{"compound": "F3LiV", "space_group": "R-3", "method": "r²SCAN+U", "net magnetization [Bohr magnetons per atom]": 0.00}
{"compound": "elpasolite F6GaKRb2", "space_group": "Fm-3m", "method": "r2SCAN", "net magnetization [Bohr magnetons per atom]": 0.00}
{"compound": "AcGa2Ru2", "space_group": "I4/mmm", "method": "r2SCAN", "net magnetization [Bohr magnetons per atom]": 0.00}
{"compound": "CsF5OW", "space_group": "Imm2", "method": "r²SCAN+rVV10", "net magnetization [Bohr magnetons per atom]": 0.00}
{"compound": "B2CuPS2", "space_group": "I-4m2", "method": "PBE", "net magnetization [Bohr magnetons per atom]": 0.00}
{"compound": "F6LiLuRb2", "space_group": "Fm-3m", "method": "HSE06", "net magnetization [Bohr magnetons per atom]": 0.00}
{"compound": "RbCuC2", "space_group": "P42/mmc", "method": "r2SCAN", "net magnetization [Bohr magnetons per atom]": 0.00}
{"compound": "Ag2F", "space_group": "I4/mmm", "method": "r2SCAN", "net magnetization [Bohr magnetons per atom]": 0.00}
{"compound": "O4PoPt", "space_group": "P21/c", "method": "r²SCAN+rVV10", "net magnetization [Bohr magnetons per atom]": 0.00}
{"compound": "TaSiSb", "space_group": "P4/nmm", "method": "r2SCAN", "net magnetization [Bohr magnetons per atom]": 0.00}
{"compound": "F17Mn6Rb5", "space_group": "Immm", "method": "r²SCAN+U", "net magnetization [Bohr magnetons per atom]": 0.00}
{"compound": "laurionite-type HIOPb", "method": "PBE", "net magnetization [Bohr magnetons per atom]": 0.00}
{"compound": "F2Pb", "space_group": "P4/nmm", "method": "r²SCANh", "net magnetization [Bohr magnetons per atom]": 0.00}
{"compound": "famatinite-type AsCu3Se4", "method": "r2SCAN", "net magnetization [Bohr magnetons per atom]": 0.00}
{"compound": "AlAs2LiMg", "space_group": "P3m1", "method": "PBE", "net magnetization [Bohr magnetons per atom]": 0.00}
{"compound": "Fe5O9Rb3", "space_group": "P-3m1", "method": "r²SCAN+U", "net magnetization [Bohr magnetons per atom]": 0.00}